Computed values

Q: What does ωB97X-D3(BJ) give for the gas-phase protolysis Nb(CH3O)F4 + CH3OH → Nb(CH3O)2F3 + HF?
A: The entropy change from separated reactants to the transition state on the singlet potential energy surface at 298 K and 1 bar is -172.8 J/(mol K) and the ZPE(TS) − ΣZPE(isolated reactants) for the singlet path is -2.1 kJ/mol.